Computed values

At2 Te2 Th1 in C2/m, no. 12 by r2SCAN+rVV10 → electric field gradient V_zz at Th -1.63 ×10²¹ V/m², electric field gradient asymmetry η at the thorium nucleus 0.47, abs(C_Q) for Th 123 MHz, maximum thorium nuclear quadrupole resonance (NQR) frequency 35.4 MHz, electric field gradient V_zz at At -36.3 ×10²¹ V/m², electric field gradient asymmetry η at the astatine nucleus 0.68
La8 Pd1 Pt5 in I-4, no. 82 by DFT-r2SCAN → electric field gradient V_zz at Pd -11.0 ×10²¹ V/m², electric field gradient asymmetry η at the palladium nucleus 0.00, abs(C_Q) for Pd 176 MHz, maximum palladium nuclear quadrupole resonance (NQR) frequency 52.7 MHz
Cr1 Se3 Si1 in R-3, no. 148 by r2SCAN+rVV10 → electric field gradient V_zz at Se 20.3 ×10²¹ V/m², electric field gradient asymmetry η at the selenium nucleus 0.30
BaPdNp2S4 in Cmcm by DFT-r2SCAN → electric field gradient V_zz at Ba 6.21 ×10²¹ V/m², electric field gradient asymmetry η at the barium nucleus 0.27, abs(C_Q) for Ba 35.5 MHz, maximum barium nuclear quadrupole resonance (NQR) frequency 17.9 MHz